Simulation summary

| crystal | space group | system | functional | remark | result |
|---|---|---|---|---|---|
| (100)-oriented dicobalt boride surface | I4/mcm | 7.4 Å film | HISS | - | total magnetic moment per atom 1.00 Bohr magnetons per atom |
| HfSn₂GeO₈ | Immm | neutral oxygen-site vacancy (next to 1 Ge, 1 Hf and 1 Sn), 24-atom cell | r²SCAN | - | median photon energy of the optical transitions 8.208 eV |
| (110)-oriented Hf₅Mn₄Ga surface | P4/mmm | 4.5 Å film | MACE-MPA-0 (machine-learned potential) | - | E_surf 1.72 J m⁻² |
| (100)-oriented magnesium telluride surface | P4₂/mnm | 11.6 Å film | HSE06 | - | EA 3.26 eV |
| BaTiAs₂O₈ | C2/m | germanium at the arsenic position, 1 in 8 | PBEsol | - | net spin magnetization integrated over the cell 0.988 Bohr magnetons; maximum local spin moment 0.308 Bohr magnetons |
| RhPCl₂ | P3m1 | freestanding sheet, 2 layers | HLE17 | doubtful | EA 7.82 eV |
| Mg₃Pb₃P₂TeO₁₄ | P321 | silicon at the phosphorus position, 1 in 4 | MACE-MPA-0 (machine-learned potential) | - | substitutional energy 0.73 eV |
| CsPSSe₂ | Immm | - | SevenNet-0 (machine-learned potential) | - | ΔHf -0.63 eV/atom |